Simulation summary

[r²SCAN+rVV10] Rb2AgTaS4 (Fddd): magnetization M = 0.0 μB/atom
[r²SCAN+rVV10] ZrCl₄ (Pca2₁, No. 29): magnetization M = 0.0 μB/atom
[r²SCAN+D4] Bi₂As₂TeS₅ (P-1, No. 2): magnetization M = 0.0 μB/atom
[PBE] MgMnO₃ (Pnma, No. 62): magnetization M = 0.0 μB/atom
[PBE] SrCa₂Br₆ (C2/m, No. 12): magnetization M = 0.0 μB/atom
[r2SCAN] Gd2MgGe2H (P4/mbm): magnetization M = 0.0 μB/atom
[r²SCAN+rVV10] K₃VS₄ (Cmc2₁, No. 36): magnetization M = 0.0 μB/atom
[optB86b-vdW] 2H-PbI2 (P-3m1): magnetization M = 0.0 μB/atom